DFT results

We ran optB88-vdW//r2SCAN+rVV10 on the reaction HfCl4 → HfCl3* + Cl* at a full inhibitor layer of butylphosphonic acid (bound by BuPO3H2 → PC4H10O3* + ½ H2; 5.4 per nm²), less one molecule per cell, on bare Cu(111) (1.48 nm² cell) (remark: not checked against measurements; from a constrained structure, not a true saddle; the inhibitors move aside, over an unknown barrier; the reference layer relaxed to a lower form; the top may be a constrained point on the way into the layer) and found that its transition-state energy relative to the separated reactants is 0.34 eV and its ΔETS = ETS(with inhibitor) − ETS(without inhibitor), best site on each surface is 1.05 eV.